Computed values

Calculations on the P63mc phase of ZnO incorporating 2.6×10²¹ Mo atoms per cm³ in place of 6.25% of its Zn atoms (periodic neutral impurities, r2SCAN lattice of the undoped host, spin-orbit coupling neglected) with HSE06 on r2SCAN geometries (remark: not checked against measurements; its carriers are neither clearly free nor bound) yield a computed mean energy of the majority-spin Mo d level in the gap (above the valence band edge) of 1.55 eV, a computed bottom of the majority-spin Mo d level in the gap (above the valence band edge) of 1.47 eV, a computed top of the majority-spin Mo d level in the gap (above the valence band edge) of 1.64 eV, a filling of the majority-spin Mo d level in the gap of 100 % and a share on Mo of the majority-spin Mo d level in the gap of 74 %.

With r2SCAN meta-GGA, we obtain for an In atom (bonded to 5 O; 3.10 Å from the defect) at interstitial H (charge +1; as a hydroxyl; nearest metals In at 2.6 Å, In at 2.6 Å, In at 2.7 Å, In at 3.1 Å and In at 3.3 Å) in amorphous In₂O₃ (remark: not checked against measurements; a learned potential made the glass; without the cell's charged background, about 0.2 eV higher per unit of positive charge; with the core hole its sign may differ) an initial-state In 1s binding-energy shift (relative to its element's mean in the defect-free film) of -0.18 eV and an initial-state In 1s binding-energy shift (relative to the same atom without the defect) of -0.05 eV.

Calculations on wurtzite GaN with In on 33.3% of the cation sites ((0001) film at -1% biaxial strain, one quasi-random Ga32In16N48 cell) with r2SCAN+rVV10 (remark: not checked against measurements) yield a lattice constant a of 3.262 Å and a lattice constant c of 5.382 Å.

With HSE06 on r2SCAN geometries, we obtain for a Ga atom (bonded to 4 O; to 5 O without the defect; 3.61 Å from the defect) at an O vacancy holding two H (charge 0; as two H on metals; the missing O was bonded to 2 In, 1 Ga and 1 Zn; nearest metals In at 1.6 Å, Ga at 1.8 Å, Zn at 2.7 Å, In at 3.3 Å and Ga at 3.8 Å) in amorphous mixed oxide of indium, gallium and zinc in the atomic proportions 1:3:2 (remark: such values missed their lab check; a learned potential made the glass; the structure isn't a minimum in HSE06; includes a lasting rearrangement of the glass) a quadrupole coupling C_Q of ⁷¹Ga of -15.1 MHz.

With r2SCAN ΔSCF on r2SCAN+rVV10 geometries, we obtain for a Ge atom (bonded to 4 H) of intact adsorbed GeH4 on (110) surface of molybdenum with a 2×1 superstructure of oxygen in threefold hollows at half-monolayer coverage (areal coverage of 0.89 per square nanometer) (remark: not checked against measurements; a 3p hole stands in for the 3d one; at best metastable, as a reacted form is lower) a core-level Ge 3d5/2 binding-energy shift (relative to Ge bonded to 4 H in gaseous GeH4, after adding the adsorbate-free surface's work function) of -1.57 eV, an initial-state part of the Ge 3d5/2 shift (relative to Ge bonded to 4 H in gaseous GeH4, after adding the adsorbate-free surface's work function) of 1.35 eV and a final-state (screening) part of the Ge 3d5/2 shift (relative to Ge bonded to 4 H in gaseous GeH4, after adding the adsorbate-free surface's work function) of -2.92 eV.

With r2SCAN + defect scattering theory, we obtain for the point defect Cᵢ in HfSi₂ (hafnium disilicide) in Cmcm (remark: not checked against measurements) a residual resistivity in the dilute limit (averaged over directions) of 40.8 μΩ cm per at.%, a residual resistivity in the dilute limit (along a) of 22.5 μΩ cm per at.%, a residual resistivity in the dilute limit (along b) of 68.4 μΩ cm per at.% and a residual resistivity in the dilute limit (along c) of 31.5 μΩ cm per at.%.

Calculations on polar orthorhombic (Pca21) ZrO2 with Sr on 3.12% of the cation sites and compensating vacancies on 1.56% of the O sites ((111) film at 0% biaxial strain, one quasi-random Zr31SrO63 cell, uniform polarization reversal with oxygen crossing the cation planes, through Pbcm) with DFT-LDA (remark: the same calculation in r2SCAN+rVV10 missed its lab check; real films switch at far lower fields) yield an intrinsic coercive field from the path's steepest slope (forward) of 17.2 MV/cm and an intrinsic coercive field from the path's steepest slope (backward) of 15.4 MV/cm.

With rev-vdW-DF2 with HSE06 band edges, we obtain for the point defect Ptᵢ in GaN (gallium(III) nitride) (chemical potentials referenced to the elemental phases) (remark: a lower state may be missing; not checked against measurements) a formation energy with Fermi level in mid gap of 7.05 eV and a most stable charge with Fermi level in mid gap of 0.00 e.

With PBEsol on HSE06 geometries, we obtain for interstitial H (charge 0; spin moment 1 μB; 0.2 Å into the Si from the Si/SiO2 interface at the channel's upper face; nearest its centre are H at 0.0 Å, Si at 1.5 Å and Si at 2.4 Å) in a stack of HfO₂/SiO₂ bilayer on (001) silicon (remark: atoms' shifts narrowly missed their lab check; one small model of the interface) an initial-state O 1s binding-energy shift caused by the defect (one atom 3.3 Å from the defect's centre) of 0.11 eV, an initial-state Si 2p binding-energy shift caused by the defect (one atom 3.4 Å from the defect's centre) of -0.05 eV, an initial-state Si 2p binding-energy shift caused by the defect (mean over 2 atoms 3.6 Å from the defect's centre) of 0.12 eV, an initial-state O 1s binding-energy shift caused by the defect (one atom 3.9 Å from the defect's centre) of 0.02 eV, an initial-state Si 2p binding-energy shift caused by the defect (one atom 3.9 Å from the defect's centre) of -0.21 eV and an initial-state Si 2p binding-energy shift caused by the defect (one atom 4.1 Å from the defect's centre) of 0.15 eV.

Calculations on an O atom (bonded to H and C; donating an H bond to O) of intact adsorbed HCOOH on amorphous Al2O3 with 7.2 OH per nm² (coverage 0.90 per nm²) with r2SCAN+rVV10 (remark: one small patch, and a learned potential made the glass; the surface is metastable, as it has a lower form; at best metastable, as a reacted form is lower) yield a bond length O-H of 1.04 Å, a bond length O-C of 1.29 Å, a hydrogen-bond length from H to its acceptor (donated to O) of 1.51 Å and a height above the adsorbate-free surface's top heavy atom of 0.9 Å.

With scalar-relativistic CCSD(T), we obtain for an isolated neutral Mo–Mo atom pair (lowest state found, referenced to the free atoms) (remark: not checked against measurements) an interaction energy (2 Å apart) of -3.177 eV.

With r2SCAN+rVV10, we obtain for initially clean m-HfO₂(001) with 2.8 HF/nm² adsorbed (rearranged structure) (in-plane supercell area: 1.05 nm2) (remark: a rebuilt layer, which a real surface needn't reach; from a provisional projection) a mean H-O ICOHP (added H bonded to 1 O) of -9.26 eV and a mean H-O bond order ICOBI (added H bonded to 1 O) of 0.77.

Calculations on the reaction Ni(tmeda)* → Ni(CH3N(CH2)CH2CH2N(CH3)CH3)* + H* on Ni/Si-terminated NiSi(111) (tmeda: tetramethylethylenediamine) with RPBE//rev-vdW-DF2 (remark: this method puts whole depositions too far uphill) yield a reaction energy (each species adsorbed separately) of -0.43 eV.

With harmonic transition-state theory on rev-vdW-DF2, we obtain for cyclo[CH(SiCl)CHCHCHCH]* → cyclo[CH(Si)CHCHCHCH]* + Cl* on the Si-terminated (101̄2) surface of NbSi₂ (remark: this method missed its lab check on barriers; the barrier may be too low, as DFT didn't follow the whole path) a log10 of the forward rate constant in s⁻¹ (200 °C) of 7.9, a log10 of the forward rate constant in s⁻¹ (300 °C) of 8.6, a log10 of the forward rate constant in s⁻¹ (400 °C) of 9.2 and a log10 of the backward rate constant in s⁻¹ (300 °C, per site at unit coverages) of 3.4.

With optB88-vdW//r2SCAN+rVV10, we obtain for the reaction GaMe3 → C3H8Ga* + H* (by C-H scission, on the surface's metal atoms; GaMe3 = trimethylgallium) on TiN(100) (clean surface) (1.16 nm² periodic slab model) (remark: r2SCAN+rVV10 missed its lab check on barriers) an activation barrier (from the adsorbed state) of 1.83 eV and a transition-state energy (relative to the separated reactants) of 0.51 eV.

With scalar-relativistic r2SCAN, we obtain for a single gas-phase pair of neutral Ar and Sr atoms (lowest electronic state found, classical scattering, repulsive part of the potential, Ar projectile on a stationary Sr target, lab-frame energy) (remark: not checked against measurements) a nuclear stopping cross section (at 146 eV) of 282 eV Å², a nuclear stopping cross section (at 437 eV) of 480 eV Å², a nuclear stopping cross section (at 1456 eV) of 757 eV Å² and a nuclear stopping cross section (at 4368 eV) of 1090 eV Å².

Calculations on SiH* dissociation to H* and Si* on the Ir(111) surface with RPBE//rev-vdW-DF2 (remark: not checked against measurements) yield a reaction energy (each species adsorbed separately) of 0.11 eV.

Calculations on a rutile cell of 8 TiO₂ formula units in which 1 Al and 1 P occupy Ti sites (lowest-energy configuration found, relaxed to zero stress, space group P1, parent rutile axes with a ≤ b) with r2SCAN+rVV10 (remark: not checked against measurements; undoped rutile TiO2 comes out much too soft; includes local shifts around the defects) yield a mean polar displacement of Ti along a of 0.036 Å, a mean polar displacement of Ti along b of 0.047 Å and a mean polar displacement of Ti along c of 0.007 Å.

Calculations on an O atom (bonded to 2 Ga and 1 Zn; 2.84 Å from the defect) at an O vacancy holding two H (charge 0; as two H on metals; the missing O was bonded to 3 Ga; nearest metals Ga at 1.6 Å, Ga at 2.0 Å, Ga at 2.1 Å, Ga at 3.5 Å and Ga at 3.5 Å) in amorphous Ga-Zn oxide (Ga:Zn = 5:1) with HSE06 on r2SCAN geometries (remark: such values missed their lab check; a learned potential made the glass) yield a quadrupole coupling C_Q of ¹⁷O of 4.30 MHz.

With optB88-vdW//rev-vdW-DF2, we obtain for the reaction Ru(C6H6)(chd)* → Ru(cyclo[CCHCHCHCHCH])(chd)* + H* on Ru(0001) precovered with 7.5 H per nm² (1.59 nm² cell, chd: 1,3-cyclohexadiene) (remark: the same calculation in rev-vdW-DF2 missed its lab check on clean surfaces' barriers) an activation barrier from the adsorbed reactant of 0.83 eV and an energy of the transition state less that on the clean surface, both relative to the gas of 0.26 eV.

With r2SCAN+rVV10, we obtain for Cl2 adsorbed on bare Co(0001) (coverage 1.19 per nm², reacted: split into 2 × Cl (on Co), 1 Cl-Cl bond opened) a net Bader charge on the adsorbate's original atoms of -1.11 e, a work function change on adsorption of -0.05 eV and a magnitude of the adsorbate's Hirshfeld spin moment of 0.17 μB.

Calculations on CaCu5-type YCu5 in P6/mmm ((10-10) top surface, current along [0001], single crystal with fully diffuse surfaces) with r2SCAN + a Boltzmann size-effect model (remark: not checked against measurements; its bulk resistivity comes from a calculation that missed its lab check) yield a square-wire resistivity at 295 K (5 nm wide) of 13.6 μΩ cm, a square-wire resistivity at 295 K (10 nm wide) of 9.41 μΩ cm and a square-wire resistivity at 295 K (20 nm wide) of 7.31 μΩ cm.

Calculations on gaseous ZrCp2⁻ (quartet, anion of: bis(cyclopentadienyl)zirconium) with r2SCAN-D4//ωB97X-D3(BJ) yield an electronic energy of the doublet relative to the quartet of 0.35 eV.

With HSE06 hybrid DFT, we obtain for the V_{O}-Hf_{Si} complex in α-quartz silicon dioxide (N↑ − N↓ equivalent to 0 μB at q = 0 and 1 μB at q = -1) (remark: the same atoms are lower as another defect; such energies were too low in their lab check) a vertical photoionization energy (electron release from charge -1) of 1.80 eV and a vertical emission energy if radiative (hole capture at charge -1) of 6.02 eV.